First-principles data

Compound & Case & Theory & Remark & Relative weight of the specified vibration in the band [%] \\
\hline
α-cristobalite SiO2(101) with 4.9 single silanols per nm² & band of the bend of OH bonded to Si (mixed with the Si-O stretch of OH bonded to Si; motion of the slab's own bonds; 5 modes per cell) at the reacting site after the step O-SiMe3* + Al2Me6 → O-Al2Me5* + SiMe4 (earlier: SiMe3(NMe2) binds at O-H and loses NMe2 as HNMe2), 1.6 nm² cell & r2SCAN+rVV10 & the product may have lower forms & 57 \\